{"formula": "reaction CHNH2* → NH2* + CH* on Si-terminated PtSi(011) (axes b < a < c)", "xc": "harmonic transition-state theory on RPBE//rev-vdW-DF2", "remark": "the surface itself rearranges", "log10 of the site-normalized backward rate constant in s⁻¹ at unit coverages, 300 °C": 0.1}
{"formula": "RhCl(PF3)2_ads + Al(CH3)2_ads → Al(CH3)2Cl_ads + Rh(PF3)2_ads over Rh(211)", "xc": "r2SCAN+rVV10//rev-vdW-DF2", "remark": "the same calculation in rev-vdW-DF2 missed its lab check; a bond is so stretched that an adsorbate may be little more than its pieces; the barrier may be far too high, as the path may not begin at the reactant's lowest pose; only an estimate, as no saddle converged; the slab's lower magnetic state isn't used", "transition-state energy relative to the separately adsorbed reactants [eV]": 1.03}
{"formula": "HgCd2", "sg": "I4/mmm", "case": "structure optimized with r2SCAN", "xc": "r2SCAN + SOC + Boltzmann transport with a constant mean free path", "remark": "not checked against measurements", "orbital MR (B ⊥ I, Bλ = 100 T nm, three-axis average) [%]": 2.0, "orbital MR (B ⊥ I, Bλ = 1000 T nm, three-axis average) [%]": 43, "three-axis-averaged longitudinal orbital magnetoresistance at Bλ = 100 T·nm [%]": 1.4, "three-axis-averaged longitudinal orbital magnetoresistance at Bλ = 1000 T·nm [%]": 21}
{"formula": "TiRuP", "sg": "P-62m", "case": "structure optimized with r2SCAN", "xc": "r2SCAN + SOC + Boltzmann transport with a constant mean free path", "remark": "the same calculation in r2SCAN missed its lab check; so anisotropic that a polycrystal's value can lie far from the mean", "1/(e·abs(mean RH)) at 295 K [×10²² cm⁻³]": 1.50, "Hall mobility per nm of mean free path at 295 K [cm2/V·s]": 2.71}
{"formula": "reaction LuCl⁺(g) → Lu⁺(g) + Cl(g)", "xc": "ωB97M-V//ωB97X-D3(BJ)", "remark": "not checked against measurements", "D(0 K) [eV]": 3.68}
{"formula": "stepped (0001) surface of 4H-SiC (bilayer step height), all other surface sites capped by H", "case": "reaction PH3(g) → PH2* + H* (dissociative adsorption; PH2 goes to the Si atom and H to the C atom) at an atom of a step's edge and a top atom bonded to it (bare C and bare Si), 2.62 nm² supercell", "xc": "ωB97M-V//r2SCAN+rVV10", "remark": "not checked against measurements", "adsorption energy before reaction, E(adsorbed) − E(separated) [eV]": -1.06, "reaction energy ΔE, separated reactants → product [eV]": -3.23}
{"formula": "low-density amorphous InGaZnO4 (5.24 g/cm³)", "case": "10 non-hydroxyl O atoms (those within 4 Å of the defect) at interstitial H (charge -1; as a hydroxyl; nearest metals In at 2.5 Å, In at 2.7 Å, Zn at 2.8 Å, In at 2.8 Å and In at 3.1 Å)", "xc": "r2SCAN meta-GGA", "remark": "not checked against measurements; a learned potential made the glass; metals trap two of the electrons, and in HSE06 such forms are almost never as stable as charge +1; includes a lasting rearrangement of the glass; without the cell's charged background, about 0.2 eV higher per unit of positive charge", "average initial-state O 1s core-level binding energy shift relative to the same atoms in the defect-free structure [eV]": -0.20}
{"formula": "amorphous SiO2 bearing 4.1 OH groups per square nanometer", "case": "C atom (in C8H18N2W; bonded to 3 H and C; one of 6 alike) of the adsorbed product of the step O-H* + O-W(NtBu)2(NMe2)* → (O)2W(NtBu)2* + HNMe2 (earlier: W(NtBu)2(NMe2)2 binds at O-H and loses NMe2 as HNMe2), at a coverage of 0.69/nm²", "xc": "PBEsol ΔSCF on r2SCAN+rVV10 geometries", "remark": "not checked against measurements; one small patch, and a learned potential made the glass; the surface is metastable, as it has a lower form; the product may have lower forms", "core-level C 1s binding-energy shift (relative to C bonded to 3 H and C in gaseous W(NtBu)2(NMe2)2) [eV]": -0.10}
{"formula": "m-hafnium oxide", "case": "oxygen-site nitrogen (NO), 3-coordinate O site, mean O–Hf bond length 2.08 Å, spin-only moments 1 μB (charge +2) and 0 μB (charge +1), charge +2 in a higher-lying local minimum", "xc": "DD-r2SCAN", "remark": "one charge is never the lowest (negative U); the host also self-traps holes; such barriers missed their lab check, and real ones can be far lower", "classical barrier to hole trapping by the defect in charge state +1, from configuration-coordinate curves [eV]": 0.10, "non-radiative hole-capture barrier by Marcus theory, starting from charge state +1 [eV]": 0.08}
{"formula": "wurtzite Al0.67Sc0.33N with Zn on 18.8% of the cation sites and compensating vacancies on 6.25% of the N sites", "case": "stress-free, one quasi-random Al23Sc16Zn9N45 cell, single domain", "xc": "DFT (PBEsol)", "remark": "not checked against measurements", "C11 [GPa]": 236, "C12 [GPa]": 133, "C13 [GPa]": 111, "C33 [GPa]": 144, "C44 [GPa]": 78}
{"formula": "neon–rhenium neutral-atom pair in isolation", "case": "zero of energy at infinitely separated atoms, lowest electronic state obtained", "xc": "scalar-relativistic PBE0", "remark": "not checked against measurements; lacks spin-orbit coupling, which matters here", "pair interaction energy at an interatomic distance of 2.6 Å [eV]": 0.308, "pair interaction energy at an interatomic distance of 2.8 Å [eV]": 0.171, "pair interaction energy at an interatomic distance of 3 Å [eV]": 0.091, "pair interaction energy at an interatomic distance of 3.25 Å [eV]": 0.038}
{"formula": "tetragonal (P4mm) PbTiO3(001) sandwiched between short-circuited Ir(001) electrodes", "case": "17 cation planes thick, ending in TiO2, fcc Ir strained to fit the film, abrupt single-domain model", "xc": "r2SCAN+rVV10", "remark": "not checked against measurements; carriers spilled into the film in r2SCAN+rVV10, so barriers and fields reflect a pinned band edge, not the interface", "thickness-direction zero-field polarization of the structure midway through the film [μC/cm²]": 77.1, "D-field in the middle of the film [μC/cm²]": 75.4}
{"formula": "a-InZnO (In:Zn = 1:1)", "case": "In atom (with a share of the trapped electrons; neighbours O at 2.15, 2.17, 2.28 and 2.40 Å; nearest metal In at 2.83 Å; 1.9 Å from the defect) at an O vacancy (charge 0; the missing O was bonded to 3 In; nearest metals In at 1.8 Å, In at 1.9 Å, In at 2.7 Å, Zn at 3.0 Å and Zn at 3.3 Å)", "xc": "r2SCAN meta-GGA", "remark": "such values missed their lab check, which had only other elements; a learned potential made the glass", "¹¹⁵In NMR quadrupolar coupling parameter C_Q [MHz]": -251, "ηQ": 0.55}
{"formula": "amorphous In-Ga oxide (In:Ga = 2:1)", "case": "In atom (bonded to 5 O; 2.61 Å from the defect) at interstitial H (charge -1; as H on metal; nearest metals In at 1.9 Å, Ga at 2.4 Å, In at 2.6 Å, Ga at 2.9 Å and In at 3.0 Å)", "xc": "r2SCAN meta-GGA", "remark": "not checked against measurements; a learned potential made the glass; usually not the lowest form at this charge; without the cell's charged background, about 0.2 eV higher per unit of positive charge; with the core hole its sign may differ", "ΔEB(In 1s, initial state) with respect to the pristine-film In average [eV]": -0.10, "defect-induced initial-state shift in the In 1s binding energy of the same atom [eV]": 0.05}
{"formula": "alpha-alumina", "sg": "R-3c", "case": "carbon-nitrogen pair (CO–NO), charge 0, spin 1/2, about C1 symmetry, nucleus: Al with 5 O at 1.87 to 2.00 Å and 1 C at 2.04 Å, 2.04 Å from the atom with the most spin", "xc": "HSE06 hybrid DFT", "remark": "the isotropic part lacks core polarization", "²⁷Al principal hyperfine constant Aii (smallest in magnitude) [MHz]": 34.6, "principal ²⁷Al hyperfine coupling of second-largest magnitude [MHz]": 35.5, "aluminum-27 A-tensor principal value with the largest magnitude [MHz]": 53.7}
{"formula": "oxidative addition reaction Co(CO)2(NO) + Si2H6 → Co(SiH3)2(CO)2(NO) in the gas phase", "xc": "r2SCAN-D4//ωB97X-D3(BJ)", "remark": "the same calculation in ωB97M-V missed its lab check on activation energies; spin-contaminated", "TS enthalpy at 298 K relative to separated reactants (singlet pathway, step 2 of 2) [kJ/mol]": -54.8}
{"formula": "iridium cluster containing 3 atoms, supported on molybdenum(110)", "case": "lowest-energy structure lying parallel to the surface", "xc": "r2SCAN+rVV10", "shortest Ir-Ir distance in the cluster [Å]": 2.71, "nearest-neighbour distance to surface Mo [Å]": 2.42, "sum of the Bader charges of the cluster atoms [e]": -2.29, "sum of the Hirshfeld spin moments of the cluster atoms [Bohr magnetons]": 0.0, "adhesion energy relative to the free cluster frozen in its supported geometry (positive = bound) [eV]": 17.18}
{"formula": "gas-phase reaction Al(CH3CH(CH2)CH3)2(N(CH3)2) → Al(CH3CH(CH2)CH2)(CH3CH(CH2)CH3) + HN(CH3)2", "xc": "ωB97M-V//PBE0-D3(BJ)", "remark": "this method missed its lab check on main-group barriers; the saddle lies below the separated products", "activation enthalpy at 298 K (one step) [kJ/mol]": 165.7}
{"formula": "CsCl-type MgAu", "case": "structure optimized with r2SCAN", "xc": "HSE06 hybrid DFT", "Sharvin conductance per unit area through the (001) plane [×10¹⁵ S/m²]": 0.817, "Sharvin conductance per unit area through the (110) plane [×10¹⁵ S/m²]": 0.846, "Sharvin conductance per unit area through the (111) plane [×10¹⁵ S/m²]": 0.891}
{"formula": "TiAl3 (titanium trialuminide)", "sg": "I4/mmm", "case": "one N atom captured by the Ti monovacancy", "xc": "r2SCAN+rVV10 on rescaled r2SCAN geometries", "remark": "not checked against measurements", "log10 of the vacancy concentration per host atom required to trap 50% of the N at 100 °C": -3.1, "log10 of the vacancy concentration per host atom required to trap 50% of the N at 400 °C": -2.1, "log10 of the vacancy concentration per host atom required to trap 50% of the N at 800 °C": -1.7}
{"formula": "one Cd atom on free-standing pristine monolayer 1T-PtSe2", "xc": "r2SCAN+rVV10", "remark": "this method missed its lab check; may not be converged", "Eb at the lowest-energy site, relative to the free atom (positive = bound) [eV]": 0.29, "transition-state energy for penetration relative to the free atom [eV]": 1.82, "E_f at the lowest-energy site (μ_Cd = bulk Cd) [eV]": 1.04, "ETS for penetration vs. bulk Cd [eV]": 3.15}
{"formula": "the gas-phase dissociative ionization e⁻ + SnH2(OMe)2 → SnH(OMe)2 + H⁺ + 2 e⁻", "xc": "ωB97M-V//ωB97X-D3(BJ)", "remark": "not checked against measurements", "thermochemical reaction threshold ΔE(0 K) [eV]": 16.53}
{"formula": "Si (silicon)", "case": "tin-hydrogen pair (Sn_Si–H_i), charge 0, spin 1/2, about C3v symmetry, nucleus: Si with 4 Si at 2.35 to 2.36 Å, 3.95 Å from the atom with the most spin, mean of 3 alike", "xc": "PBEsol on HSE06 geometries", "remark": "this charge is never the stable one; sensitive to the k-mesh", "spin density integrated over the atom's Voronoi cell [electrons]": 0.022}
{"formula": "one added water molecule (whole or as two hydroxyls) in amorphous In-Zn oxide (In:Zn = 1:3)", "case": "at a site beside a void where it rests at charge 0 as two hydroxyls, with O bonded to Zn at 1.95 Å, In at 2.12 Å, and O bonded to Zn at 1.94 Å, Zn at 2.03 Å, In at 2.24 Å, Fermi level at the conduction band minimum, against water vapour", "xc": "HSE06 (relaxed in HSE06)", "remark": "a learned potential made the glass; not checked against measurements, and a related check on crystals missed; without dispersion; one site in one model", "formation energy in charge state 0 [eV]": -0.53}
{"formula": "the reaction RuO3* → RuO2* + O* on Ru(10-11)", "xc": "r2SCAN+rVV10//rev-vdW-DF2", "remark": "the same calculation in rev-vdW-DF2 missed its lab check", "activation energy from the adsorbed reactant [eV]": 0.21, "transition-state energy relative to the gas-phase reactant [eV]": -6.20}
{"formula": "WSi2 (tungsten disilicide)", "case": "[001] step on the (110) surface, C11b structure, unreconstructed, one layer high, from the vicinal (210) surface with terraces 6.8 Å wide", "xc": "RPBE on rescaled PBEsol geometries", "remark": "the same calculation in r2SCAN+rVV10 missed its lab check", "formation energy per step-edge period [meV]": 897, "E_step per unit length [meV/Å]": 113.6}
{"formula": "YAu3", "sg": "Pmmn", "case": "r2SCAN structure, axes a < c < b", "xc": "HSE06 hybrid DFT", "(ρ₀λ)_a, constant mean free path [×10⁻¹⁶ Ω m²]": 15.3, "(ρ₀λ)_b, constant mean free path [×10⁻¹⁶ Ω m²]": 13.5, "c-axis ρ₀λ figure of merit in the constant-mean-free-path approximation [×10⁻¹⁶ Ω m²]": 20.2, "ρ×λ figure of merit (constant mean free path, from the isotropic average of the conductivity tensor) [×10⁻¹⁶ Ω m²]": 15.9}
{"formula": "an O vacancy holding one H in amorphous In-W oxide (In:W = 14:1)", "case": "charge 0, with H bonded to In at 1.71 Å, In at 1.97 Å, and 2.33 Å from the nearest O", "xc": "r2SCAN meta-GGA", "remark": "a learned potential made the glass", "Bader charge of H [e]": -0.40}
{"formula": "pristine TiN(100)", "case": "reaction MoOF4 → MoOF3* + F* at a full inhibitor layer of butanethiol (bound by BuSH → C4H9S* + ½ H2; 5.6 per nm²), less one molecule per cell,, 1.78 nm² surface unit cell, gas-phase pressure of 10 Pa", "xc": "transition-state theory on rev-vdW-DF2//r2SCAN+rVV10", "remark": "not checked against measurements; from a constrained structure, not a true saddle; the adsorbed precursor is ionized, so this holds only at about one per cell; the inhibitors move aside, over an unknown barrier; the product can fall back, so it assumes a further step that takes 1 s; the reference layer relaxed to a lower form; the top may be a constrained point on the way into the layer; with estimated vibrations", "log10 of the site-normalised net rate (s⁻¹) at 250 °C, parallel reactions not considered": 0.9, "log10 of the site-normalised net rate (s⁻¹) at 400 °C, parallel reactions not considered": -2.5, "log10 of the site-normalised net rate (s⁻¹) at 550 °C, parallel reactions not considered": -4.6}
{"formula": "Fe(CO)4 + H⁻ channel of DEA to gaseous FeH(CO)4", "xc": "PBE0-D3(BJ)//ωB97X-D3(BJ)", "remark": "not checked against measurements; the double hybrid and the other functionals disagree; a ground state's spin is unsure", "thermochemical reaction threshold ΔE(0 K) [eV]": 1.88}
{"formula": "wurtzite GaN co-doped with Zn (4.17% of cation sites) and Ge (4.17% of cation sites)", "case": "zero external stress, random alloy modelled by one Ga44Zn2Ge2N48 SQS", "xc": "r2SCAN+rVV10", "remark": "this method missed its lab check", "ε∞ (E ⊥ c)": 5.43, "ε∞ parallel to c": 5.59}
{"formula": "gas-phase dissociation Sb2 → Sb + Sb", "case": "parent molecule: diantimony", "xc": "ωB97M-V//ωB97X-D3(BJ)", "remark": "not checked against measurements", "BDE(0 K) [eV]": 2.52}